At the RPBE level, cubic TlLiTi4O8 (space group F-43m, cubic) shows a D(E) averaged from about 0.4 eV below to about 0.4 eV above EF of 0.388 states/eV per atom, a spin polarization around the Fermi energy of 21.10 % and a highest spin magnetic moment among all atomic sites of 0.212 μB.
According to LDA, trigonal Ge3C2S2 (space group P3, trigonal) ((0001) biaxial strain, ε = +2%) has a D(E) averaged from about 0.4 eV below to about 0.4 eV above EF of 0.176 states/eV per atom.